{"formula": "gas-phase silylation Ru(C2H5)Cp(CO)2 + SiH2Cl2 → Ru(SiHCl2)Cp(CO)2 + C2H6", "xc": "ωB97X-D3(BJ)", "Ru-Si distance (new bond in the first product) [Å]": 2.31, "Ru-Si Mayer bond order (new bond in the first product)": 0.92, "Hirshfeld charge on the Ru in the first product [e]": 0.25, "H-C distance (new bond in the second product) [Å]": 1.10, "H-C Mayer bond order (new bond in the second product)": 0.98}